DFT results

Within DD-PBE0 on HSE06 geometries, substitutional N on the O site neighboring substitutional Mg on the Zr site in monoclinic zirconium oxide (P2<sub>1</sub>/c, monoclinic) (charge 0, spin 1/2, on the O site with 3 Zr at a mean 2.09 Å, about C1 symmetry, nucleus: Zr with 6 O at 2.05 to 2.31 Å and 1 N at 2.26 Å, 2.26 Å from the atom with the most spin) (remark: the isotropic part is numerically unsure by about 3 MHz; the isotropic part lacks core polarization) is found to have a ⁹¹Zr isotropic hyperfine coupling constant of 13.7 MHz.